Calculated properties

PbGaF$_7$ (Imma)
functional: G0W0 from r²SCAN
computed G₀W₀ quasiparticle band gap: 7.05 eV

MoO$_2$ (Pnma)
functional: DFT-r2SCAN
formation enthalpy: -2.08 eV atom⁻¹
lab value: MoO2 (monoclinic, P21/c): formation enthalpy -586 kJ/mol (298 K)

ZnAl (R$\bar{3}$m)
functional: DFT-r2SCAN
V/N: 15.2 Å³/atom

V2InC (P63/mmc)
functional: DFT-r2SCAN
crystallographic density D$_x$: 7.17 g cm⁻³
energy above the lowest-energy combination of other phases: -4 meV per atom
cohesive energy of the solid: 5.28 eV atom⁻¹
density of states at the Fermi energy: 0.60 per eV per atom